Task: estimate the transition-state theory on optB88-vdW//r2SCAN+rVV10 result for the reaction [C2F3O2]* + MoO2Cl2 → Cl* + [C2F3O2]MoO2Cl at a full inhibitor layer of CF3COOH (bound by CF3COOH + OH* → C2O2F3* + H2O; 3.4 per nm²), less one molecule per cell, on a-SiO2 slab with 4.1 surface OH per nm² (cell footprint 1.45 nm², gas pressure set to 10 Pa) (remark: not checked against measurements; an unconfirmed saddle; one patch of a glass that a learned potential made; the slab has a lower form; with estimated vibrations).
Answer: log10 of the forward rate constant from the adsorbed state (s⁻¹) at 400 °C 0.5